Compound, Space group, Case, Method, Result, expt.
chalcopyrite GeP₂Zn, I-42d, "(110) facet, 3.9 Å slab", r²SCAN+D3(BJ), electron affinity (EA) 4.42 eV, GeP2Zn (I-42d): electron affinity 3.58 eV
rhombohedral As₂Ga₆InSb₅, R3m, "point defect Cd_Ga (site 6 of 6), 5.56% Cd doping", DFT-PBEsol, lattice constant a 4.280 Å; cell parameter along the c axis 73.72 Å; average distance from the dopant site to its 4 nearest neighbors 2.727 Å; relative change in mean atomic volume 0.546 %, -
In3AlSe4, P3m1, -, PBE+D3(BJ), hole eff. mass (directional harmonic avg.) 0.213 m_0, -
trigonal S₂Se₂SnTi, P3m1, "point defect Ga_Sn, 1 of 4 replaced", PBE+D3(BJ), lattice constant a 3.567 Å; cell parameter along the c axis 11.47 Å; average distance from the dopant site to its 6 nearest neighbors 2.475 Å; relative change in mean atomic volume -4.151 %, -